Calculated properties

Task: estimate the band alignment in G0W0 (on r²SCAN's bands) result for the (110) surface of Sc2MoO6 (P42/mnm).
Answer: E_vac − E_CBM (G0W0, most stable face) 4.76 eV

Q: What does G₀W₀@r²SCAN, with the vacuum from r²SCAN give for the (001) surface of Ca11(CN2)2N6 (P42/mnm) (remark: about 0.7 eV more on a face of like energy; a learned potential puts a cut that couldn't be used 0.33 J/m² lower)?
A: The E_vac − E_CBM (G0W0, most stable face) is 1.58 eV and the G₀W₀ ionization energy (IE) of the lowest-energy facet is 3.55 eV.

Task: estimate the G₀W₀@r²SCAN, with the vacuum from r²SCAN result for a (100)-oriented Nd2GeO5 surface (P2_1/c) (remark: about 0.6 eV more on a face of like energy; 4f levels left out).
Answer: E_vac − E_CBM (G0W0, most stable face) 0.93 eV and G₀W₀ ionization energy (IE) of the lowest-energy facet 7.33 eV

Task: estimate the band alignment in G0W0 (on r²SCAN's bands) result for a (11-20)-oriented LiNbO3-type ZnSnO3 surface (R3c).
Answer: E_vac − E_CBM (G0W0, most stable face) 5.50 eV